Si dangling bond back-bonded to three Si atoms near the Al2O3/Si(001) interface, 0.9 Å into the Si from interface 1, the upper (001) face of Si against Al2O3, total charge -1, reaction: Si-H → H in one of that atom's back bonds / DFT-HSE06 (remark: one path at one site in one model; more than one step, with one saddle converged; this method missed its lab check) / energy of the transition state relative to the neutral passivated site alone and an electron at the conduction edge of Si 1.97 eV